DFT results

free-standing (-111) slab of monoclinic (P21/c) Hf0.5Zr0.5O2 with 6 cation layers, Hf and Zr in alternate planes, with 2 H2O taken up on each face, doped with 1 Ge for Hf per 44 Å² cell, dopants in the middle layers
functional: LDA on r2SCAN+rVV10 geometries
remark: not checked against measurements; sensitive to the arrangement of H; its sign can depend on which middle layer the dopants took
change with doping in E_vac(high) − E_vac(low), with high and low denoting the faces as ranked before doping: 0.02 eV

unsupported (001) nanosheet comprising 6 cationic layers of orthorhombic Pca21-ZrO2, polar along c, 1×2 in-plane supercell, 2 ion pairs adsorbed (OH⁻ on the positive side, H⁺ on the negative side), 2 substitutional gadolinium on zirconium sites and 1 oxygen vacancy per 53 Å² supercell, dopants in the cation plane nearest the negative polar surface
functional: r2SCAN+rVV10
remark: not checked against measurements; includes a lasting rearrangement of the host; sensitive to the arrangement of H
vacuum-level step change ΔΔE_vac (doped minus undoped, positive minus negative side of the polarisation): -0.82 eV

unsupported (001) nanosheet comprising 6 cationic layers of orthorhombic Pca21-Hf0.5Zr0.5O2, c-axis polar, Hf and Zr planes alternating, (1×2) cell, 2 OH⁻ adsorbed at the positive polar face and 2 H⁺ at the negative polar face, 2 Sm substituted for Hf and 1 O vacancy in each 53 Å² cell, dopants in the first cation layer of the positive polar face
functional: LDA on r2SCAN+rVV10 geometries
remark: not checked against measurements; includes a lasting rearrangement of the host; sensitive to the arrangement of H
vacuum-level step change ΔΔE_vac (doped minus undoped, positive minus negative side of the polarisation): -0.29 eV

7-cation-layer free-standing (0001) slab of hexagonal wurtzite GaN (P63mc), 2×2 supercell, 3 OH⁻ added on the face P points toward and 3 H⁺ on the opposite face, 1 substitutional Y_Ga per 35 Å² in the outermost cation layer of that opposite face
functional: LDA on r2SCAN+rVV10 geometries
remark: not checked against measurements; sensitive to the arrangement of H
vacuum-level step change ΔΔE_vac (doped minus undoped, positive minus negative side of the polarisation): -0.34 eV

unsupported (100) nanosheet comprising 6 cationic layers of orthorhombic Pca21-Hf0.5Zr0.5O2, polarization on c, alternating Hf and Zr layers, (1×2) cell, bare surfaces, 1 Ba-for-Hf substitution and 1 O vacancy per 51 Å² cell, dopants in the middle layers
functional: r2SCAN+rVV10
remark: not checked against measurements; its sign can depend on which middle layer the dopants took
change with doping in E_vac(high) − E_vac(low), with high and low denoting the faces as ranked before doping: -0.86 eV

free-standing (001) slab of monoclinic (P21/c) Hf0.5Zr0.5O2 with 6 cation layers, Hf and Zr in alternate planes, 2×1 cell, bare, doped with 2 N for O and 1 O vacancy per 53 Å² cell, dopants in the middle layers
functional: r2SCAN on r2SCAN+rVV10 geometries
remark: not checked against measurements; the doped film is only metastable; its sign can depend on which middle layer the dopants took
change with doping in E_vac(high) − E_vac(low), with high and low denoting the faces as ranked before doping: 0.31 eV

unsupported (100) nanosheet comprising 6 cationic layers of orthorhombic Pca21-Hf0.5Zr0.5O2, polar axis c, Hf and Zr in alternate planes, 1×2 cell, bare, doped with 1 Y for Hf and 1 interstitial H per 51 Å² cell, dopants in the middle layers
functional: PBEsol on r2SCAN+rVV10 geometries
remark: not checked against measurements; the doped film is only metastable; its sign can depend on which middle layer the dopants took
change with doping in E_vac(high) − E_vac(low), with high and low denoting the faces as ranked before doping: -0.31 eV